DFT results

- MnNi₅Sb in P4/mmm, #123, neutral Sb_Ni defect (12-fold site), 28-atom cell: DFT-r2SCAN density of states within about 0.4 eV of the Fermi level 0.548 states/eV per atom, spin polarisation near the Fermi level -13.01 %, net spin moment of the cell 21.33 μB, largest spin moment on one atom 3.637 μB